First-principles data

The etch step *AlF2 + HCl(g) → *AlF2-Cl + H (on 1 O) (HCl splitting its H-Cl bond) on a-Al2O3 with a surface fluorine concentration of 7.2 at./nm² (Al centre initially coordinated by F at 1.65 and 1.72 Å and by O at 1.79 and 1.82 Å, 1.11 nm² supercell) was studied in RPBE//r²SCAN+rVV10 (remark: not checked against measurements; one patch of a glass that a learned potential made; one site of one small amorphous model; the surface is metastable, as it has a lower form), where its pre-reaction adsorption energy (negative = favorable) equals -0.28 eV and its energy of the product state with respect to the non-interacting reactants equals 0.55 eV.